BaCaBr4 [P2/c, #13]; a thermal average over PBEsol's bands (fitted to HSE06's, with spin-orbit coupling); valence-band conductivity effective mass based on HSE06 bands: 2.564 mₑ
Mg2Al2Te2Se3 [P-3m1, #164]; a thermal average over PBEsol's bands (fitted to HSE06's, with spin-orbit coupling); valence-band conductivity effective mass based on HSE06 bands: 0.997 mₑ
T2-MgAl2C2; a thermal average over PBEsol's bands (fitted to HSE06's); valence-band conductivity effective mass based on HSE06 bands: 0.578 mₑ
Mg2Ga2Te2Se3 [P-3m1, #164], carriers: holes; a thermal average over PBEsol's bands (fitted to HSE06's, with spin-orbit coupling); valence-band conductivity effective mass based on HSE06 bands: 0.612 mₑ
ZnIn2SnP4 [I-42m]; a thermal average over PBEsol's bands (fitted to HSE06's, with spin-orbit coupling); valence-band conductivity effective mass based on HSE06 bands: 0.543 mₑ
AgZn2GaSe4 [I-42m, #121]; a thermal average over PBEsol's bands (fitted to HSE06's, with spin-orbit coupling); valence-band conductivity effective mass based on HSE06 bands: 0.799 mₑ
geikielite (magnesium titanate) [R-3, #148]; a thermal average over PBEsol's bands (fitted to HSE06's, with spin-orbit coupling); valence-band conductivity effective mass based on HSE06 bands: 3.902 mₑ
In3AlP4 [I-42m, #121], carriers: holes; a thermal average over PBEsol's bands (fitted to HSE06's, with spin-orbit coupling); valence-band conductivity effective mass based on HSE06 bands: 0.638 mₑ
molybdenum diselenide (MoSe2) [R3m, #160]; a thermal average over PBEsol's bands (fitted to HSE06's); valence-band conductivity effective mass based on HSE06 bands: 0.773 mₑ
chalcopyrite magnesium germanium phosphide, carriers: holes; a thermal average over PBEsol's bands (fitted to HSE06's, with spin-orbit coupling); valence-band conductivity effective mass based on HSE06 bands: 0.480 mₑ
B3 beryllium sulfide; a thermal average over PBEsol's bands (fitted to HSE06's, with spin-orbit coupling); valence-band conductivity effective mass based on HSE06 bands: 0.774 mₑ
Cd2SeS [P3m1]; a thermal average over PBEsol's bands (fitted to HSE06's, with spin-orbit coupling); valence-band conductivity effective mass based on HSE06 bands: 0.706 mₑ
defect chalcopyrite zinc gallium telluride; a thermal average over PBEsol's bands (fitted to HSE06's, with spin-orbit coupling); valence-band conductivity effective mass based on HSE06 bands: 0.549 mₑ
ilmenite sodium antimonate [R-3, #148]; a thermal average over PBEsol's bands (fitted to HSE06's); valence-band conductivity effective mass based on HSE06 bands: 8.057 mₑ